Compound; Space group; System; Method; Remark; Work function φ [eV]; observed
(010) orthorhombic IrYSi surface; Pnma; 8.4 Å slab; r²SCAN; -; 3.71; -
CoCuSnBi; P3m1; (11-20) surface, 6.1 Å film; HSE12; -; 4.34; -
SrAu2Al2; -; (100) film, about 9 Å thick (on the ordered crystal's own axes), with In for the outermost Al; HISS+SOC; -; 4.03; -
GaCoGe; -; slab model of the (110) surface, ~10 Å thick, indexed on the ordered crystal's axes, outermost Co replaced by Mn; r²SCAN; -; 4.12; -
Sc2PtSn; -; (110) film, about 9 Å thick (on the ordered crystal's own axes), with Hf for the outermost Sc; MS-B86bl; -; 3.86; -
SnTiZr; -; slab model of the (001) surface, ~8 Å thick, indexed on the ordered crystal's axes, outermost Sn replaced by Pb; MS-B86bl; -; 3.22; -
(100) tetragonal InPd2Th2 surface; P4/mbm; 7.8 Å slab; BEEF-vdW; -; 3.45; -
Ta2Mo; I4/mmm; (110) surface, 9.1 Å film; PBEsol; -; 4.72; -
(0001) rhombohedral Pd3Hf surface; R-3m; 11.5 Å slab; r²SCAN; -; 4.90; -
(110) tetragonal Al3Sc5 surface; P4/mmm; 8.8 Å slab; HSE06; -; 3.30; -
(100) tetragonal La2NTe surface; P4/nmm; 9.4 Å slab; rMS-RPBEl; -; 2.17; -
LaScRhSi2; I-4m2; (100) surface, 6.2 Å film; vdW-DF; -; 3.15; -
(001) monoclinic W5V2 surface; C2/m; 6.9 Å slab; PBEsol; -; 4.00; -
(100) tetragonal Ru2YGe2 surface; I4/mmm; 6.3 Å slab; BEEF-vdW; -; 4.49; -
(001) tetragonal TcSr2O4 surface; I4/mmm; 6.4 Å slab; PBEsol; -; 2.04; -
monoclinic NbP2 (niobium diphosphide); C2/m; (010) facet, 8.1 Å slab; vdW-DF3-opt2; doubtful; 4.76; -
(001) tetragonal AgTaHf surface; P4/nmm; 9.6 Å slab; MS-PBEl; -; 4.07; -
(0001) rhombohedral W5Nb2 surface; R-3m; 6.4 Å slab; r²SCAN; -; 4.25; -
(0001) C40 niobium disilicide surface; -; 6.6 Å slab; r²SCAN; -; 4.08; NbSi2 (P6222): work function = 4.19 eV (298 K)
(010) monoclinic AgPt2Ru3 surface; Cm; 8.1 Å slab; r2SCAN+SOC; -; 4.62; -
(010) orthorhombic Ga2Zn2Ag7 surface; Imm2; 5.9 Å slab; BLYP; -; 3.82; -
NbVC; C2/m; (010) surface, 6.0 Å film; PBEsol; -; 3.48; -
(11-20) hexagonal AlAuHf surface; P-6m2; 6.6 Å slab; r²SCAN; -; 4.54; -
(001) monoclinic BiSnAu2In surface; C2/m; 8.1 Å slab; SOGGA; doubtful: this method may have relaxed the cell to another structure than the given one; 4.05; -